DFT results

formula & symmetry & functional & remark & ΔH$_{mix}$ relative to AgBSe$_2$ (I$\bar{4}$2d) and AgBTe$_2$ (I$\bar{4}$2d) [meV atom⁻¹] \\
\hline
Ag2B2TeSe3 & C2 & DFT (r2SCAN) & doubtful: the cell and its end members may not have kept one structure & 7.090 \\
AgBTeSe & I212121 & DFT (PBEsol) & doubtful: the cell and its end members may not have kept one structure & 6.912 \\